DFT results

[DFT (r2SCAN)] amorphous indium gallium zinc oxide with an atomic ratio of In:Ga:Zn = 10:1:1, O atom (neighbours Ga at 1.88 Å (which has 4 O), In at 2.05 Å (5 O), Zn at 2.18 Å (5 O), In at 2.22 Å (6 O)), no defects, quench #4 (remark: not checked against measurements; a learned potential made the glass): initial-state ΔBE(O 1s) vs. the O mean in the defect-free film = -0.12 eV